We ran DFT-HSE06 on Mg5Fe2O8 (P-3m1) and found that its calculated direct band gap is 3.39 eV, its density is 3.79 g cm⁻³ and its decomposition energy (negative if stable) is 70 meV/atom.
We ran DFT-HSE06 on stannite-type CoCu2GeS4 and found that its calculated direct band gap is 1.92 eV.
When AlTiNS2 (P3m1) is calculated with r2SCAN+rVV10, the calculated direct band gap is 0.93 eV.
We ran DFT-HSE06 on B1 SrO and found that its calculated direct band gap is 4.89 eV. Measurements on it find a smallest direct gap of 5.79 eV (NaCl structure, 2 K, at X).
When Ti2CuSbO6 (No. 157) is calculated with DFT-r2SCAN, the calculated direct band gap is 1.95 eV.
When VInO4 (No. 63) is calculated with DFT-HSE06, the calculated direct band gap is 4.71 eV.
We ran r2SCAN+rVV10 on SnBiCl5 (No. 176) and found that its calculated direct band gap is 2.29 eV.
When Al2Mn5K3Ge2O18 (No. 12) is calculated with DFT-HSE06, the calculated direct band gap is 2.48 eV.